Calculated properties

Within DFT (r2SCAN), the (11-21) facet of MnPd$_{5}$ (P-62m) is found to have a surface energy of 1.61 J/m2.
Within r²SCAN+rVV10, the (011) surface of CuAsTe (Pnma) is found to have a surface energy of 0.50 J/m2.
Within r²SCAN+rVV10, the (310) facet of ordered Hg$_{0.2}$Cd$_{0.8}$S (I-4) is found to have a surface energy of 0.65 J/m2.
The (001) facet of LiSrAs (Pnma) was studied in DFT (r2SCAN), where its surface energy equals 0.74 J/m2.
The (111) facet of CdSnSb$_{2}$ (I-42d) was studied in r²SCAN+rVV10, where its surface energy equals 0.62 J/m2.
The (11-20) facet of ZnAlSbTe (R3m) was studied in r²SCAN+rVV10, where its surface energy equals 0.60 J/m2.
Within r²SCAN+rVV10, the (001) surface of EuHfF7 (P21/m) is found to have a surface energy of 0.41 J/m2.
The (11-1) facet of LiSi$_{2}$P$_{3}$ (Cc) was studied in DFT (r2SCAN) (remark: may be polar), where its surface energy equals 0.82 J/m2.
Within DFT (r2SCAN), the (111) facet of CsAsCl$_{4}$ (Pbcm) is found to have a surface energy of 0.08 J/m2.
Within DFT (r2SCAN), the (211) facet of LiY$_{2}$AlO (P4/mmm) is found to have a surface energy of 1.33 J/m2.
The (001) surface of Mg2RuO4 (P4122) was studied in DFT (r2SCAN) (remark: may be polar), where its surface energy equals 1.49 J/m2.
Within DFT (r2SCAN), the (310) surface of La8Ge5Se (I-4) is found to have a surface energy of 0.93 J/m2.
Within DFT (r2SCAN), the (10-17) surface of ScTi4N5 (R-3m) is found to have a surface energy of 1.85 J/m2.
In the lab, the (110) surface of Si (Fd-3m) shows a surface energy of 1.81 J/m² (single crystal, (110) face, double cantilever beam). Within DFT (r2SCAN), the (110) surface of diamond cubic Si (Fd-3m) is found to have a surface energy of 1.73 J/m2.
The (001) facet of Pd(AsF$_{6}$)$_{2}$ (P-1) was studied in r²SCAN+rVV10, where its surface energy equals 0.12 J/m2.
Within DFT (r2SCAN), the (102) facet of CdIn$_{2}$GeN$_{4}$ (I-42m) is found to have a surface energy of 1.62 J/m2.
The (01-12) facet of Ba$_{2}$LaFe$_{3}$O$_{9}$ (P-3m1) was studied in DFT (r2SCAN) (remark: may be polar), where its surface energy equals 0.97 J/m2.
Within DFT (r2SCAN), the (010) surface of AlSiCN (Pca21) is found to have a surface energy of 2.31 J/m2.
The (11-20) facet of InGaAsP (R3m) was studied in DFT (r2SCAN), where its surface energy equals 0.55 J/m2.
The (100) facet of Mn$_{7}$PdN$_{2}$ (P4/mmm) was studied in DFT (r2SCAN), where its surface energy equals 1.41 J/m2.
Within r²SCAN+rVV10, the (10-14) facet of NaSrBr$_{3}$ (R-3) is found to have a surface energy of 0.27 J/m2.
Within DFT (r2SCAN), the (31-2) facet of YZr$_{4}$N$_{4}$ (C2/m) is found to have a surface energy of 1.49 J/m2.
Within DFT (r2SCAN), the (-111) surface of Mn2Fe3Cr(PO4)6 (P1) is found to have a surface energy of 0.39 J/m2.
Within r²SCAN+U, the (111) facet of TbRhO$_{3}$ (Pnma) (remark: may be polar) is found to have a surface energy of 2.02 J/m2.